| Crystal | Symmetry | Case | Theory | Remark | Result |
|---|---|---|---|---|---|
| L12 TiCo3 | Pm-3m | (221) facet | DFT (r2SCAN) | - | surface energy 2.65 J/m2 |
| antifluorite Na2O | - | - | hybrid DFT (HSE06) | - | calculated band gap 3.54 eV |
| CdAl2O(BO3)2 | R32 | - | DFT (r2SCAN) | - | magnetic moment 0.00 μB/atom |
| Sr2Ir5B4 | Fmmm | - | DFT (r2SCAN) | - | volume 14.4 Å³/atom |
| Cr2Ir | Fd-3m | - | DFT (r2SCAN) | - | density 13.50 g/cm³; energy above competing phases 212 meV/atom; cohesive energy 4.65 eV/atom; states at Fermi level 0.63 per eV per atom |
| Na4Fe3AlO8 | P1 | - | DFT (r2SCAN) | - | volume 13.2 Å³/atom |
| ZrTa3N6 | P2_1/m | - | DFT (r2SCAN) | - | bulk modulus 324 GPa |
| LiGaH4 | Cmcm | - | DFT (r2SCAN) | the crystal is unstable | mean energy to give off all its H2 0.06 eV per molecule |
| MnZnGa | P6_3/mmc | - | DFT (r2SCAN) | - | bulk modulus 86 GPa |
| CaPdGe3 | I4mm | - | DFT (r2SCAN) | - | density 6.11 g/cm³; energy above competing phases 43 meV/atom; cohesive energy 4.06 eV/atom; states at Fermi level 0.33 per eV per atom |
| Ti5Sn | Cmmm | - | DFT (r2SCAN) | - | density 5.52 g/cm³; energy above competing phases 19 meV/atom; cohesive energy 4.66 eV/atom; states at Fermi level 0.60 per eV per atom |
| CuHg2BS4 | I-4 | - | DFT (r2SCAN) | - | shear modulus 30 GPa; Young's modulus 79 GPa |